First-principles data

r²SCAN gives C₈Si₅Ti₃ [P3m1] a calculated energy gap of 0.93 eV.

HSE12 gives PdNiCuSi (palladium nickel copper silicide) [I-4m2] a calculated energy gap of 0.00 eV.

HSE gives the Ru-Ir-Co compound Ru₂Ir₂Co [Immm] a calculated energy gap of 0.00 eV.

r2SCAN50 predicts that AlAsPY [Cc] (remark: doubtful) has a calculated energy gap of 2.36 eV.